DFT results

The (10$\bar{1}$0) facet of Sc$_{2}$S (P6$_{3}$/mmc, No. 194) (11.9 Å thin film) was studied in HSEsol, where its density of states within about 0.2 eV of the Fermi level equals 0.670 states/eV per atom. ordered Sn$_{0.25}$Ge$_{0.75}$Te (Pm, No. 6) was studied in r2SCAN+rVV10, where its lattice constant a equals 7.362 Å, its lattice constant b equals 4.240 Å and its lattice constant c equals 7.703 Å.